Calculated properties

## PdNiGeSi (Pm), at 6 GPa
LDA results
density of states within about 0.4 eV of the Fermi level: 0.278 states/eV per atom